Compound & Symmetry & Method & Remark & Energy of formation [eV per atom] \\
\hline
GaAl$_{4}$P$_{4}$As & Imm2, #44 & PBEsol+D3(BJ) & doubtful: it includes the strain energy of another functional's geometry & -0.45 \\